{"compound": "(100)-oriented β-ZrF₄ surface", "system": "reaction Zr* + 4 F* + 4 Sn(acac)2(g) → Zr vacancy + Zr(acac)4(g) + 4 SnF(acac)(g) at a top Zr atom (originally bonded to 6 F), cell area 1.54 nm²", "method": "RPBE//r²SCAN+rVV10", "remark": "r2SCAN+rVV10 missed its lab check on which materials etch", "overall reaction energy per removed atom [eV]": 0.36}
{"compound": "diamond cubic Si", "space_group": "Fd-3m", "system": "Bi on Si's site next to interstitial Si, charge -1, atom: Si with 3 Si at 2.28 to 2.34 Å and 1 Bi at 2.52 Å, part of the defect", "method": "PBEsol ΔSCF on r²SCAN geometries", "remark": "such values missed their lab check; one k-point can split like atoms by about 0.3 eV; the frozen core may make Si's shifts 10 to 20% too large", "Si 2p core-level shift relative to the perfect crystal [eV]": -0.64}